DFT results

Q: What does DFT-HSE06 give for gamma TiAl?
A: The electronic density of states near the Fermi level (within about 0.2 eV) is 0.486 states/eV per atom and the average electron speed at the Fermi level is 6.452 10⁵ m/s.

Q: What does DFT-HSE06 give for orthorhombic Cs$_4$Mg$_2$Cd$_2$AsP$_3$ [#42]?
A: The calculated electronic band gap is 1.5 eV.

Task: estimate the DFT-r2SCAN result for hexagonal NbRuSi [#187].
Answer: lowest optical-branch frequency at the BZ center (negative for an imaginary mode) 129.0 cm⁻¹

Q: What does MACE-MPA-0 (machine-learned potential) give for cubic MgO$_2$ [#205] (-3% uniaxial strain along [001])?
A: The lowest optical-branch frequency at the BZ center (negative for an imaginary mode) is 172.1 cm⁻¹.